First-principles data

NiAl2O4 (Cm)
functional: r²SCAN+U
Ni 3d orbital occupancy per atom: 8.2
occupied Ni 3d band centre relative to the VBM: -2.95 eV
Al 3p orbital occupancy per atom: 0.7
occupied Al 3p band centre relative to the VBM: -5.39 eV
O 2p orbital occupancy per atom: 5.2
occupied O 2p band centre relative to the VBM: -4.18 eV

Sr3Cu4Ga2 (C2/m, no. 12)
functional: r2SCAN meta-GGA
Cu 3d orbital occupancy per atom: 9.8
Cu 3d-band center vs. EF (occupied states): -3.08 eV
Ga 4s orbital occupancy per atom: 1.5
Ga 4s-band center vs. EF (occupied states): -6.33 eV
Ga 4p orbital occupancy per atom: 3.3
Ga 4p-band center vs. EF (occupied states): -2.14 eV